Simulation summary

r²SCAN predicts that KTiF2Cl2 (P4/mmm) has a magnetic moment per atom of 0.17 μ_B/atom.